Calculated properties

crystal & symmetry & method & result \\
\hline
AlPd2Y2 & C2/c & DFT-r2SCAN & mean Y Bader volume 16.5 Å3; mean Pd Bader volume 27.0 Å3; mean Al Bader volume 17.3 Å3 \\
Ru2Mn2Cu3CaO12 & C2/m & r2SCAN+U & mean Ca Bader volume 10.9 Å3; mean Cu Bader volume 9.4 Å3; mean Mn Bader volume 7.3 Å3; mean Ru Bader volume 9.8 Å3; mean O Bader volume 10.6 Å3 \\
Ni8ScY3 & R3m & DFT-r2SCAN & mean Y Bader volume 14.3 Å3; mean Sc Bader volume 11.1 Å3; mean Ni Bader volume 15.2 Å3 \\
IrNi3Ca2P4 & P-4m2 & DFT-r2SCAN & mean Ca Bader volume 12.0 Å3; mean Ni Bader volume 12.2 Å3; mean Ir Bader volume 19.5 Å3; mean P Bader volume 16.8 Å3 \\
ScK2RbI6 & R3 & r2SCAN+rVV10 & mean Rb Bader volume 29.4 Å3; mean K Bader volume 23.4 Å3; mean Sc Bader volume 11.5 Å3; mean I Bader volume 56.9 Å3 \\
Zn3ZrY2 & P-3m1 & DFT-r2SCAN & mean Y Bader volume 16.8 Å3; mean Zr Bader volume 19.9 Å3; mean Zn Bader volume 24.5 Å3 \\
Zn2Pt9Ta & P4/mmm & DFT-r2SCAN & mean Ta Bader volume 11.4 Å3; mean Pt Bader volume 16.6 Å3; mean Zn Bader volume 10.0 Å3 \\
Ga2Ba4Te2S5 & P4/mbm & r2SCAN+rVV10 & mean Ba Bader volume 26.3 Å3; mean Ga Bader volume 14.4 Å3; mean Te Bader volume 41.3 Å3; mean S Bader volume 30.0 Å3 \\
YbRaF5 & C2/c & DFT-r2SCAN & mean Ra Bader volume 26.4 Å3; mean Yb Bader volume 11.6 Å3; mean F Bader volume 14.0 Å3 \\
PdRh2Nb3 & P4/mmm & DFT-r2SCAN & mean Nb Bader volume 13.9 Å3; mean Rh Bader volume 17.5 Å3; mean Pd Bader volume 18.1 Å3 \\
Fe6MnGe & P-6m2 & DFT-r2SCAN & mean Mn Bader volume 11.6 Å3; mean Fe Bader volume 11.7 Å3; mean Ge Bader volume 15.2 Å3 \\
RhCr & Pmma & DFT-r2SCAN & mean Cr Bader volume 10.2 Å3; mean Rh Bader volume 16.7 Å3 \\